First-principles data

PET-OMat-S (machine-learned potential) gives AuCu2AsSe4 (space group P-42m) a ΔEf of -0.07 eV/atom.
r2SCAN+rVV10 predicts that a 2D slab of Ni2Cl3Br (space group C2/m) (1 layer) has a maximum spin magnetic moment on a single atom of 1.568 μ_B.